DFT results

thermal ALD of NbSi2 on Si-terminated NbSi2(10-12) from NbCp(CO)4, then SiH3CH3, doses: 10 Pa for 2 s then 100 Pa for 10 s, with 5 s purges by a mean-field microkinetic model on rev-vdW-DF2 (worse than guessing on published processes) (remark: this model missed its lab check; the model has no sink for the precursor's carbon, so any that stays limits growth; saturation is unsure, as dense layers rebuild the surface; no growth of NbSi2, with solid SiC favoured; that may be false, as this functional puts deposition too far uphill; not yet steady) -> net Nb growth per cycle (300 °C) 0.00 atoms/nm², net Si growth per cycle (300 °C) 0.00 atoms/nm²